DFT results

PBE gives rock-salt YN (-3% uniaxial deformation along [110]) an energy relative to the unstrained cell of 13.24 meV/atom and a uniaxial stress, positive in tension of -9.488 GPa.